crystal	space group	system	functional	remark	result
NiSi2	Fm-3m	added Sn atom, having taken the site of one Si, which it pushed off	r2SCAN	-	Bader charge on Sn 0.56 e; μ(Sn) 0 μ_B; relaxation volume ΔV_rel 30.1 Å^3; d_min(Sn-Ni) 2.49 Å; d_min(Sn-Si) 2.76 Å
hydroxyl-terminated beta-Ga2O3 (010) surface carrying 5.8 OH/nm² at terminal sites and 5.8 OH/nm² at bridging sites	-	Sn atom (in C4H12N2Sn; bonded to 2 N, and to 4 O of the surface) of the adsorbed product of the step O-H* + O-Sn(NMe2)3* → (O)2Sn(NMe2)2* + HNMe2 (earlier: Sn(NMe2)4 binds at O-H and loses NMe2 as HNMe2), coverage 0.73 per nm²	r2SCAN on r2SCAN+rVV10 geometries	the product may have lower forms	atoms-in-molecules (AIM) charge on Sn in the ground state 2.38 e; Bader charge on Sn in the core-hole state, including the charge of the hole 2.63 e; ΔN_Bader of the adsorbate (core-hole state minus ground state, overestimates charge transfer) 0.35